| formula | space group | case | functional | calculated band gap E_g [eV] |
|---|---|---|---|---|
| CdSbO2F | P21/m, monoclinic | +1% uniaxial strain along [010] | HSEsol | 2.99 |
| CuPt5 | Amm2, orthorhombic | - | r2SCAN | 0.00 |
| Bi2Ti6O | C2/m, monoclinic | - | HSE06 | 0.00 |
| ZrHgF6 | P-31c, trigonal | - | r2SCAN | 4.29 |
| C8H12Cl4N4O2V2 | P-1 | at 2 GPa | HSE06+D3 | 4.02 |
| PdTa3 | Cmcm, orthorhombic | - | HSE06 | 0.00 |
| C22H10Cl4N2 | P-1, triclinic | at 1 GPa | HSE06+D3(BJ) | 2.03 |
| Bi2Sr3Te6 | R-3m, rhombohedral | - | HSEsol | 0.97 |